Computed values

formula  symmetry  case  functional  result
α-quartz silicon dioxide  P3221  nearest-neighbor B_{Si}–V_{O} pair, charge 0, spin 1/2, about C1 symmetry, nucleus: O with 2 Si at 1.61 to 1.62 Å, 1.62 Å from the atom with the most spin, the lower in isotropic coupling's size of 2 such  DD-PBE0 on HSE06 geometries  isotropic ¹⁷O hyperfine coupling a -90.8 MHz; axial ¹⁷O hyperfine coupling b (A∥ = a + 2b) -7.13 MHz; quadrupole coupling eQVzz/h of ¹⁷O -5.58 MHz; net spin on the atom (in its Voronoi cell) 0.052 electrons
monoclinic HfO2  P21/c  interstitial Ni, charge +3, spin 1/2, about C1 symmetry, nucleus: O with 1 Ni at 1.83 Å and 3 Hf at 2.19 to 2.28 Å, 1.83 Å from the atom with the most spin  HSE  isotropic ¹⁷O hyperfine coupling a -3.85 MHz; axial ¹⁷O hyperfine coupling b (A∥ = a + 2b) 3.28 MHz; quadrupole coupling eQVzz/h of ¹⁷O -6.26 MHz; field-gradient asymmetry η 0.52; net spin on the atom (in its Voronoi cell) -0.029 electrons; net p spin on the atom (in its PAW sphere) -0.027 electrons